According to r²SCAN, Ir3Ga2B in Pmm2, orthorhombic has a mean atoms-in-molecules (AIM) basin volume for Ir of 17.2 Å³, a mean atoms-in-molecules (AIM) basin volume for Ga of 10.5 Å³ and a mean atoms-in-molecules (AIM) basin volume for B of 6.4 Å³.
According to r²SCAN, CaSc4Cu5 in P4/mmm, tetragonal has a mean atoms-in-molecules (AIM) basin volume for Ca of 14.6 Å³, a mean atoms-in-molecules (AIM) basin volume for Sc of 11.7 Å³ and a mean atoms-in-molecules (AIM) basin volume for Cu of 23.4 Å³.
According to r²SCAN, YCr2C2 in Fddd, orthorhombic has a mean atoms-in-molecules (AIM) basin volume for Y of 14.0 Å³, a mean atoms-in-molecules (AIM) basin volume for Cr of 10.0 Å³ and a mean atoms-in-molecules (AIM) basin volume for C of 13.3 Å³.
According to r2SCAN+rVV10, C16H20Mo6N6NiO22 in P-1, triclinic has a mean atoms-in-molecules (AIM) basin volume for Ni of 8.6 Å³, a mean atoms-in-molecules (AIM) basin volume for Mo of 9.2 Å³, a mean atoms-in-molecules (AIM) basin volume for C of 10.4 Å³, a mean atoms-in-molecules (AIM) basin volume for O of 15.2 Å³, a mean atoms-in-molecules (AIM) basin volume for N of 12.2 Å³ and a mean atoms-in-molecules (AIM) basin volume for H of 4.1 Å³.
According to r²SCAN, Ni2Au in Fd-3m, cubic has a mean atoms-in-molecules (AIM) basin volume for Ni of 10.4 Å³ and a mean atoms-in-molecules (AIM) basin volume for Au of 17.2 Å³.
According to r²SCAN, HfCu2Al5 in I4/mmm, tetragonal has a mean atoms-in-molecules (AIM) basin volume for Hf of 17.2 Å³, a mean atoms-in-molecules (AIM) basin volume for Cu of 18.6 Å³ and a mean atoms-in-molecules (AIM) basin volume for Al of 12.9 Å³.
At the r²SCAN level, Ti2MnFeIr2Al2 in P-4m2, tetragonal shows a mean atoms-in-molecules (AIM) basin volume for Ti of 9.2 Å³, a mean atoms-in-molecules (AIM) basin volume for Mn of 13.4 Å³, a mean atoms-in-molecules (AIM) basin volume for Fe of 14.1 Å³, a mean atoms-in-molecules (AIM) basin volume for Ir of 26.6 Å³ and a mean atoms-in-molecules (AIM) basin volume for Al of 6.2 Å³.
According to r²SCAN, V4MnRu in P4/mmm has a mean atoms-in-molecules (AIM) basin volume for V of 11.5 Å³, a mean atoms-in-molecules (AIM) basin volume for Mn of 14.6 Å³ and a mean atoms-in-molecules (AIM) basin volume for Ru of 18.1 Å³.
At the r2SCAN+rVV10 level, YBiTe in P4/nmm, tetragonal shows a mean atoms-in-molecules (AIM) basin volume for Y of 16.9 Å³, a mean atoms-in-molecules (AIM) basin volume for Bi of 32.5 Å³ and a mean atoms-in-molecules (AIM) basin volume for Te of 39.2 Å³.
According to r²SCAN, ZrRhAu2 in P4/nmm, tetragonal has a mean atoms-in-molecules (AIM) basin volume for Zr of 12.7 Å³, a mean atoms-in-molecules (AIM) basin volume for Rh of 17.1 Å³ and a mean atoms-in-molecules (AIM) basin volume for Au of 19.6 Å³.
According to r²SCAN, YHf2Pt2 in I4/mmm, tetragonal has a mean atoms-in-molecules (AIM) basin volume for Y of 17.8 Å³, a mean atoms-in-molecules (AIM) basin volume for Hf of 15.4 Å³ and a mean atoms-in-molecules (AIM) basin volume for Pt of 31.4 Å³.
According to r²SCAN, Sc4W2Al3C3 in C2/c, monoclinic has a mean atoms-in-molecules (AIM) basin volume for Sc of 10.6 Å³, a mean atoms-in-molecules (AIM) basin volume for W of 18.4 Å³, a mean atoms-in-molecules (AIM) basin volume for Al of 22.2 Å³ and a mean atoms-in-molecules (AIM) basin volume for C of 13.1 Å³.
At the r²SCAN level, Fe3Sn2Ge in P6/mmm shows a mean atoms-in-molecules (AIM) basin volume for Fe of 12.6 Å³, a mean atoms-in-molecules (AIM) basin volume for Sn of 22.2 Å³ and a mean atoms-in-molecules (AIM) basin volume for Ge of 21.7 Å³.
At the r²SCAN level, Fr2LiAsO4 in Cmc2_1, orthorhombic shows a mean atoms-in-molecules (AIM) basin volume for Fr of 38.1 Å³, a mean atoms-in-molecules (AIM) basin volume for Li of 3.2 Å³, a mean atoms-in-molecules (AIM) basin volume for As of 7.9 Å³ and a mean atoms-in-molecules (AIM) basin volume for O of 17.9 Å³.
According to r²SCAN, CaTiN2 in Pna2_1, orthorhombic has a mean atoms-in-molecules (AIM) basin volume for Ca of 13.1 Å³, a mean atoms-in-molecules (AIM) basin volume for Ti of 8.8 Å³ and a mean atoms-in-molecules (AIM) basin volume for N of 18.4 Å³.
According to r2SCAN+rVV10, ordered BaCd0.5Zn0.5OTe in P3m1, trigonal has a mean atoms-in-molecules (AIM) basin volume for Ba of 27.4 Å³, a mean atoms-in-molecules (AIM) basin volume for Cd of 21.8 Å³, a mean atoms-in-molecules (AIM) basin volume for Zn of 15.7 Å³, a mean atoms-in-molecules (AIM) basin volume for O of 18.6 Å³ and a mean atoms-in-molecules (AIM) basin volume for Te of 41.8 Å³.
At the r²SCAN level, HfCoGa5 in P4/mmm shows a mean atoms-in-molecules (AIM) basin volume for Hf of 14.4 Å³, a mean atoms-in-molecules (AIM) basin volume for Co of 13.3 Å³ and a mean atoms-in-molecules (AIM) basin volume for Ga of 16.4 Å³.
At the r²SCAN level, TiNb5Pt2 in P-4m2, tetragonal shows a mean atoms-in-molecules (AIM) basin volume for Ti of 10.6 Å³, a mean atoms-in-molecules (AIM) basin volume for Nb of 15.6 Å³ and a mean atoms-in-molecules (AIM) basin volume for Pt of 24.0 Å³.
At the r²SCAN level, HoPtBi in F-43m, cubic shows a mean atoms-in-molecules (AIM) basin volume for Ho of 16.9 Å³, a mean atoms-in-molecules (AIM) basin volume for Pt of 27.3 Å³ and a mean atoms-in-molecules (AIM) basin volume for Bi of 29.9 Å³.
At the r2SCAN+U level, MgFe2O4 in Fd-3m, cubic shows a mean atoms-in-molecules (AIM) basin volume for Mg of 5.3 Å³, a mean atoms-in-molecules (AIM) basin volume for Fe of 7.5 Å³ and a mean atoms-in-molecules (AIM) basin volume for O of 13.9 Å³.
According to r²SCAN, NaHg2AcF8 in P2/m, monoclinic has a mean atoms-in-molecules (AIM) basin volume for Na of 8.7 Å³, a mean atoms-in-molecules (AIM) basin volume for Hg of 18.4 Å³, a mean atoms-in-molecules (AIM) basin volume for Ac of 20.9 Å³ and a mean atoms-in-molecules (AIM) basin volume for F of 14.9 Å³.
At the r²SCAN level, Pd2SnSi in P21/m shows a mean atoms-in-molecules (AIM) basin volume for Pd of 18.3 Å³, a mean atoms-in-molecules (AIM) basin volume for Sn of 19.7 Å³ and a mean atoms-in-molecules (AIM) basin volume for Si of 13.1 Å³.
At the r²SCAN level, NaFeVSe3 in P2_1/m, monoclinic shows a mean atoms-in-molecules (AIM) basin volume for Na of 9.9 Å³, a mean atoms-in-molecules (AIM) basin volume for Fe of 12.5 Å³, a mean atoms-in-molecules (AIM) basin volume for V of 10.6 Å³ and a mean atoms-in-molecules (AIM) basin volume for Se of 30.9 Å³.
According to r²SCAN, K4RuH6 in R-3c, rhombohedral has a mean atoms-in-molecules (AIM) basin volume for K of 23.6 Å³, a mean atoms-in-molecules (AIM) basin volume for Ru of 18.4 Å³ and a mean atoms-in-molecules (AIM) basin volume for H of 12.8 Å³.
At the r²SCAN level, Ba2Ti3Nb4O18 in P2_1/c, monoclinic shows a mean atoms-in-molecules (AIM) basin volume for Ba of 23.4 Å³, a mean atoms-in-molecules (AIM) basin volume for Ti of 7.0 Å³, a mean atoms-in-molecules (AIM) basin volume for Nb of 9.1 Å³ and a mean atoms-in-molecules (AIM) basin volume for O of 13.3 Å³.
According to r2SCAN+U, V6F13 in P-1 has a mean atoms-in-molecules (AIM) basin volume for V of 10.0 Å³ and a mean atoms-in-molecules (AIM) basin volume for F of 14.3 Å³.
According to r²SCAN, Mn2Rh3Ir2 in C2/m, monoclinic has a mean atoms-in-molecules (AIM) basin volume for Mn of 9.7 Å³, a mean atoms-in-molecules (AIM) basin volume for Rh of 14.6 Å³ and a mean atoms-in-molecules (AIM) basin volume for Ir of 16.7 Å³.
According to r²SCAN, ScCu5In7 in Imm2, orthorhombic has a mean atoms-in-molecules (AIM) basin volume for Sc of 13.8 Å³, a mean atoms-in-molecules (AIM) basin volume for Cu of 14.8 Å³ and a mean atoms-in-molecules (AIM) basin volume for In of 21.3 Å³.
At the r²SCAN level, Y3Rh9Sn3As2 in P-62m, hexagonal shows a mean atoms-in-molecules (AIM) basin volume for Y of 14.1 Å³, a mean atoms-in-molecules (AIM) basin volume for Rh of 18.7 Å³, a mean atoms-in-molecules (AIM) basin volume for Sn of 17.5 Å³ and a mean atoms-in-molecules (AIM) basin volume for As of 15.2 Å³.
According to r²SCAN, Ba9Nb2O(CN2)N8 in P-1 has a mean atoms-in-molecules (AIM) basin volume for Ba of 25.9 Å³, a mean atoms-in-molecules (AIM) basin volume for Nb of 12.4 Å³, a mean atoms-in-molecules (AIM) basin volume for C of 7.1 Å³, a mean atoms-in-molecules (AIM) basin volume for O of 17.6 Å³ and a mean atoms-in-molecules (AIM) basin volume for N of 19.1 Å³.
According to r²SCAN, SrMg4Ir in Pmma, orthorhombic has a mean atoms-in-molecules (AIM) basin volume for Sr of 23.3 Å³, a mean atoms-in-molecules (AIM) basin volume for Mg of 15.8 Å³ and a mean atoms-in-molecules (AIM) basin volume for Ir of 59.9 Å³.
At the r2SCAN+rVV10 level, Sc3HfSb4 in Cmmm shows a mean atoms-in-molecules (AIM) basin volume for Sc of 12.1 Å³, a mean atoms-in-molecules (AIM) basin volume for Hf of 16.1 Å³ and a mean atoms-in-molecules (AIM) basin volume for Sb of 36.4 Å³.